transition-state theory on r2SCAN+rVV10 run on TiN (100), bare, reaction CF3COOH → O2CCF3* + H* (with the H going to the surface's N), cell footprint 1.16 nm², gas pressure set to 10 Pa (remark: this method missed its lab check on sticking probabilities; no saddle was found) finished: log10 of the forward turnover frequency in s⁻¹ at 250 °C, neglecting the reverse reaction = 4.3
transition-state theory on rev-vdW-DF2//r2SCAN+rVV10 run on bare W(110) slab, reaction Mo(CO)6 → Mo(CO)5* + CO* at a full inhibitor layer of CF3COOH (bound by CF3COOH → C2OF3* + O* + ½ H2; 3.4 per nm²), cell footprint 1.48 nm², gas pressure set to 10 Pa (remark: not checked against measurements; a higher saddle may lie on the way; the inhibitors move aside, over an unknown barrier; with estimated vibrations) finished: log10 of the forward turnover frequency in s⁻¹ at 250 °C, neglecting the reverse reaction = -0.5